DFT results

Compound; Space group; System; Method; Result
SP2O6F2; P-3; -; SevenNet-l3i5+D3(BJ) (machine-learned potential); min. optical phonon freq. at Γ (imag. as negative) -366.9 1/cm
TiSn2Se6; C2/m; (001) biaxial strain, ε = -1%; rVV10; "density of states within about 0.2 eV of the Fermi energy 0.370 states/eV per atom; total energy per atom referenced to zero strain 1.297 meV atom⁻¹; mean in-plane normal stress in the tension-positive convention -0.772 GPa"